Simulation summary

transition-state theory on ωB97M(2)//PBE0-D3(BJ) predicts that the gas-phase reaction As(NMe2)3 + HF → AsF(NMe2)2 + HNMe2 (remark: not checked against measurements; the reactants first form a complex; the barrier from the reactants' complex may be much higher) has a common logarithm of the pseudo-unimolecular rate constant in s⁻¹ at 200 °C with the co-reactant at 100 Pa of 2.0, a common logarithm of the pseudo-unimolecular rate constant in s⁻¹ at 300 °C with the co-reactant at 100 Pa of 2.1 and a common logarithm of the pseudo-unimolecular rate constant in s⁻¹ at 400 °C with the co-reactant at 100 Pa of 2.2. r²SCAN gives interstitial H in amorphous In-Ga-Zn oxide (In:Ga:Zn = 2:2:1) (168-atom sample no. 6, Fermi level at the conduction band minimum, against ½H2) (remark: a learned potential made the glass; the activation energy is too high, to judge by measurements; corrected for the glass's own relaxation) a formation plus migration energy for long-range diffusion, from the lowest-energy site, charge state +1 of -0.04 eV. scalar-relativistic MP2 predicts that the isolated neutral Cu–Mo diatomic system (spin treatment: unrestricted, state: lowest found) (remark: less sure, as one determinant describes the pair poorly; unlike r2SCAN's) has a difference between the numbers of majority- and minority-spin electrons at 1.2 Å of 5 and a difference between the numbers of majority- and minority-spin electrons at 1.3 Å of 5. HSE gives O-deficient, Ni-doped monoclinic Hf0.5Zr0.5O2 (P21/c), 6.25% of cation sites holding Ni and 3.12% of O sites empty for charge neutrality (relaxed lattice parameters and positions (zero stress), one Hf15Zr15Ni2O62 SQS, no configurational averaging) (remark: not checked against measurements) a calculated band-gap energy (counting any defect levels) of 4.48 eV. B3LYP-D4/C-PCM gives the first saddle point along the Si–N bond-breaking path for Si(NH2)3-N(CH3)SiH3 (SiCN cluster model) + H2O in the aqueous phase (3 further explicit waters, in pure water, associative path; at this point: Si-O forms) a silicon–nitrogen separation along the bond to the leaving group of 1.737 angstrom, an imaginary frequency magnitude of 112 cm^-1, a forming Si–O bond distance of 2.622 angstrom and a ∠(forming bond, bond to LG) of 174 deg. one-shot HSE06 on r²SCAN+rVV10 orbitals and geometries predicts that a Pca2_1 Hf0.5Zr0.5O2 (110) slab in vacuum (3 cation layers) (polarization along the c axis, alternating Hf/Zr layers, bare surfaces) (remark: not checked against measurements; it may have no barrier to the lower form; only metastable; the k-mesh can miss a band edge) has an electron affinity from the bulk band edge for the surface with the higher vacuum level of 0.82 eV and an electron affinity from the bulk CBM at the surface with the lower vacuum level of 0.79 eV. a mean-field microkinetic model on rev-vdW-DF2 (worse than guessing on published processes) gives AB-type thermal ALD of Rh on Rh(211) (A = Rh(C2H4)2Cp, B = N2H4) (doses: 10 Pa for 2 s then 100 Pa for 10 s, with 5 s purges) (remark: this model missed its lab check; every site acts as a step edge in the model; the precursor already loosens a ligand as it lands; the model has no sink for the precursor's carbon, so any that stays limits growth; no sign that the precursor is stable; rests on which adsorbates are assumed to crowd each other; the precursor may go on decomposing, so the real window may end far lower; the film may be impure) an atomic layer deposition window, upper temperature (scanned 50–400 °C) of 400 °C. rev-vdW-DF2//r²SCAN+rVV10 gives the reaction O-H* + HfCl4 → O-HfCl3* + HCl at a full inhibitor layer of HCOOH (bound by HCOOH + OH* → CHO2* + H2O; 6.7 per nm²), less one molecule per cell, on amorphous HfO2 with 6.7 OH per 100 Å² of surface (1.19 nm² periodic slab model) (remark: not checked against measurements; one patch of a glass that a learned potential made; other bonds change too) a ΔE, separated reactants → separated products of 0.18 eV. harmonic transition-state theory on optB88-vdW//rev-vdW-DF2 predicts that Si2H6(a) + Cl(a) → SiH3SiH2(a) + HCl(a) on tetragonal MoSi2(112) (Si-terminated) (remark: the same calculation in rev-vdW-DF2 missed its lab check on barriers) has a common logarithm of the rate constant of the forward reaction in s⁻¹ per site, at 200 °C and unit coverages of -3.1, a common logarithm of the rate constant of the forward reaction in s⁻¹ per site, at 300 °C and unit coverages of -0.5, a common logarithm of the rate constant of the forward reaction in s⁻¹ per site, at 400 °C and unit coverages of 1.4 and a log10 of the reverse rate constant in s⁻¹ at 300 °C, per site at unit coverages of 4.8. DD-PBE0 predicts that the O-site N dopant in a-InGaZnO4 (O site, original bond lengths 1.91 Å (Zn) and 2.16, 2.16, 2.29 Å (In), Fermi energy at the CBM, relative to ½N2 and ½O2) (remark: a learned potential made the glass; not checked against measurements, and a related check on crystals missed; one site in one model) has an E_form, charge state +1 of 6.73 eV and an E_form, charge state -1 of 3.58 eV. LDA predicts that w-ZnO with 4.17% In and 2.08% compensating vacancies on the cation sublattice (relaxed lattice parameters and positions (zero stress), one Zn45In2O48 SQS, no configurational averaging) (remark: not checked against measurements) has an a of 3.207 angstrom and a c lattice parameter of 5.137 angstrom. r²SCAN-D4/SMD//B3LYP-D4 predicts that the aqueous cleavage of the Ge-Ge bond of Ge(SiH3)2(OH)-GeH3 (a cluster model of SiGe) by water (3 further explicit waters, in pure water, associative path) (remark: this method missed its lab check; ωB97M-V's barriers for Ge and SiGe are far above those from measured etch rates) has a ΔG‡(25 °C, largest rise from reactants or any earlier minimum) of 135.9 kJ mol⁻¹ and a base-10 logarithm of the per-bond Eyring rate (s⁻¹) in neat water at 25 °C of -11.0. ωB97M-V//r²SCAN+rVV10 gives the reaction Ru(tmm)(CO)3 → Ru(tmm)(CO)2* + CO (Ru(tmm)(CO)3 = tricarbonyl(trimethylenemethane)ruthenium) at a full inhibitor layer of 1,3-dimethylimidazol-2-ylidene (bound by IMe + H* → C5H9N2*; 0.7 per nm²) on amorphous SiO2 with 4.1 OH per nm² (1.45 nm² cell) (remark: not checked against measurements; from a constrained structure, not a true saddle; one patch of a glass that a learned potential made; the slab has a lower form) an apparent barrier (transition state vs. separated reactants) of 0.93 eV, a transition-state energy relative to the adsorbed state of 1.68 eV and a change in transition-state energy on inhibition, inhibited minus uninhibited, most favourable site on each surface of 0.09 eV. HSE06 on r²SCAN+rVV10 geometries predicts that Zr in place of Hf at the 180° domain wall on (010) in polar orthorhombic (Pca21) HfO2 (with the tetragonal pattern kept and the polar layers in register, at +1% biaxial strain across the polar axis, charge 0, defect at (0, 0, 0) of the non-polar parent's cell, one defect per 53 Å² of wall, wall moving with oxygen staying in its cation tetrahedron) (remark: not checked against measurements) has an energy barrier for the DW to step through the point defect, easy direction of motion of 0.272 eV, an Eb (wall step through the defect, harder direction) of 0.287 eV, an overall activation energy for the domain wall to cross the defect, easier direction of 0.336 eV, an overall activation energy for the domain wall to cross the defect, harder direction of 0.337 eV and a domain-wall motion barrier without the defect, for the same wall area of 0.318 eV. LAK + Boltzmann transport with a constant relaxation time predicts that C14 ScRu2 (r2SCAN-relaxed structure) (remark: the same calculation in r2SCAN missed its lab check on Hall coefficients for a constant mean free path; a component's sign depends on the scattering that is assumed; so anisotropic that a polycrystal's value can lie far from the mean) has an ordinary RH at 295 K (H ∥ a, low-field limit, negative if electron-like) of 2.66 ×10⁻¹⁰ m³/C, an ordinary part of the weak-field Hall coefficient at 295 K for H//c (RH < 0 if electron-like) of 2.75 ×10⁻¹⁰ m³/C and an ordinary Hall coefficient R0 in the weak-field limit at 295 K, averaged over directions (negative for electron-like carriers) of 2.69 ×10⁻¹⁰ m³/C. r²SCAN+rVV10 predicts that wurtzite-structure Ga0.75Sc0.25N with 8.33% of its cation sites occupied by B (relaxed lattice parameters and positions (zero stress), one Ga32Sc12B4N48 SQS, no configurational averaging) (remark: this method missed its lab check) has an electronic dielectric constant in the basal plane of 5.68 and an ε∞,∥ of 5.85.